[r²SCAN+rVV10] PuSeI in Pmmn: Pu 6d orbital occupancy per atom = 2.0, Pu 5f orbital occupancy per atom = 5.3, band center ε_5f − E_VBM of occupied Pu states = -0.69 eV, Se 4p orbital occupancy per atom = 4.4, band center ε_4p − E_VBM of occupied Se states = -2.51 eV, I 5p orbital occupancy per atom = 5.2